First-principles data

Compound & Symmetry & System & Theory & Remark & Result \\
\hline
orthorhombic ordered Ta1.5Nb1.5In & Pmm2, orthorhombic & - & MACE-MPA-0 (machine-learned potential) & - & E_form 0.06 eV/atom \\
tetragonal PbBr2 & P4_2/mnm, tetragonal & -0.5% biaxial strain in the (001) plane & PBEsol & doubtful & CBM effective mass 0.47 m_e \\